Computed values

The (0001) surface of LiPd2Be13B2 [P-6m2] was studied in r²SCAN, where its specific surface energy equals 1.83 J m-2.

Within r²SCAN+U, the (0 0 1) surface plane of monoclinic MnO4Rh2 [P2/m] is found to have a specific surface energy of 1.00 J m-2.

The (01-11) surface plane of trigonal CNSY3 [P3m1] was studied in r²SCAN, where its specific surface energy equals 1.35 J m-2.

The (0 0 1) surface plane of orthorhombic AsCu3 [Pmmn] was studied in r²SCAN, where its specific surface energy equals 0.62 J m-2.

Within r²SCAN+rVV10, the (1 1 0) surface plane of monoclinic ordered BiBr2.5Cl0.5 [Pm] (remark: perhaps lowered by a distortion) is found to have a specific surface energy of 0.25 J m-2.

Within r²SCAN, the (1 1 0) surface plane of monoclinic AlN5P2Zn [Cm] (remark: may be polar) is found to have a specific surface energy of 1.69 J m-2.

Within r²SCAN, the (11-22) surface plane of trigonal AlO6TeY [P312] is found to have a specific surface energy of 1.49 J m-2.

Within r²SCAN+rVV10, the (1 0 0) surface plane of orthorhombic InLaSe2 [Amm2] is found to have a specific surface energy of 0.78 J m-2.

Within r²SCAN, the (2 0 1) surface plane of epsilon-Cu3Sn [Pmmn] is found to have a specific surface energy of 0.94 J m-2.

The (10-10) surface plane of trigonal Al4BeMgMn2Mo3O16 [P3m1] was studied in r²SCAN (remark: may be polar), where its specific surface energy equals 1.73 J m-2.

The (1 0 0) surface plane of monoclinic AgCs2TaTe4 [C2] was studied in r²SCAN+rVV10, where its specific surface energy equals 0.28 J m-2.

Within r²SCAN, the (1 1 1) surface plane of cubic Fe2GaMn [Fm-3m] is found to have a specific surface energy of 2.13 J m-2.

The (0 1 1) surface plane of orthorhombic BaNi2P8 [Imm2] (no spin) was studied in r²SCAN, where its specific surface energy equals 0.28 J m-2.

Within r²SCAN, the (1 1 6) surface plane of tetragonal ordered Sn0.25Ge0.5Si0.25 [I-42d] is found to have a specific surface energy of 1.01 J m-2.

The (1 0 3) surface plane of orthorhombic BaO6TaV [Pmc2_1] was studied in r²SCAN+rVV10 (remark: may be polar), where its specific surface energy equals 1.00 J m-2.

The (0 1 2) surface plane of monoclinic Ge2La2O9Sr2 [P2_1/c] was studied in r²SCAN (remark: perhaps lowered by a distortion), where its specific surface energy equals 1.02 J m-2.

Within r²SCAN+U, the (0 1 0) surface plane of orthorhombic KO3V [Pbcm] is found to have a specific surface energy of 0.33 J m-2.

The (110) surface of FeAsP [Pmn21] (no spin) was studied in r²SCAN, where its specific surface energy equals 1.54 J m-2.

Within r²SCAN, the (001) surface of Zr8Re [C2/m] is found to have a specific surface energy of 1.58 J m-2.

The (1 0 0) surface plane of cubic Mg6O8Pd [Fm-3m] was studied in r²SCAN, where its specific surface energy equals 1.22 J m-2.

Within r²SCAN+rVV10, the (1 0 0) surface plane of monoclinic AgCuSnTe3 [P2_1/m] (remark: perhaps lowered by a distortion) is found to have a specific surface energy of 0.43 J m-2.

Within r²SCAN+rVV10, the (0 0 1) surface plane of monoclinic As4Cs2P3Tl [Cc] is found to have a specific surface energy of 0.24 J m-2.

Within r²SCAN+rVV10, the (2 0 -3) surface plane of monoclinic B5GeSi [C2/m] is found to have a specific surface energy of 2.61 J m-2.

The (1 0 0) surface plane of cubic BF7S [I23] was studied in r²SCAN+rVV10, where its specific surface energy equals 0.04 J m-2.

The (1 1 0) surface plane of cubic AsCs3Te3 [P2_13] was studied in r²SCAN+rVV10, where its specific surface energy equals 0.22 J m-2.

Within r²SCAN, the (2 0 1) surface plane of orthorhombic CaLu2O4 [Pnma] (remark: may be polar) is found to have a specific surface energy of 1.38 J m-2.

The (0 1 2) surface plane of orthorhombic InNi2P [Pmmn] (no spin) was studied in GGA-PBEsol, where its specific surface energy equals 1.21 J m-2.

Within r²SCAN, the (10-10) surface plane of trigonal Ca9In3O2 [P-3m1] is found to have a specific surface energy of 0.72 J m-2.

The (001) surface of SiB6As [P-1] was studied in r²SCAN+rVV10, where its specific surface energy equals 1.73 J m-2.

Within r²SCAN, the (1 1 2) surface plane of tetragonal AcGaO6SrTi [P4_2/mmc] is found to have a specific surface energy of 1.59 J m-2.

Within r²SCAN, the (1 1 0) surface plane of tetragonal CoO4Ta [P-42_1m] (no spin) is found to have a specific surface energy of 1.28 J m-2.

The (0 3 1) surface plane of orthorhombic CoNi2Si6 [Cmcm] (no spin) was studied in GGA-PBEsol, where its specific surface energy equals 1.65 J m-2.